Simulation summary

5-layer stack of H-MoTe2 in AbA BcB CaC AbA BcB stacking, bottom-up stacking notation, uppercase anions by LDA (remark: not checked against measurements) -> change in average atomic-site electrostatic potential from layer 1 to layer 2 (numbered from the bottom up) -54.8 mV, change in average atomic-site electrostatic potential from layer 2 to layer 3 (numbered from the bottom up) -69.5 mV, change in average atomic-site electrostatic potential from layer 3 to layer 4 (numbered from the bottom up) -69.3 mV, change in average atomic-site electrostatic potential from layer 4 to layer 5 (numbered from the bottom up) -79.9 mV